DFT results

Formula  Symmetry  Theory  Remark  Result
K2 Na1 S2 Sb1 Se2  Fmm2  PBEsol  -  K0 18 GPa
Pb3GeSe4  P4/mmm  PET-OMat-S (machine-learned potential)  without LO-TO splitting  top zone-centre optical mode 154 1/cm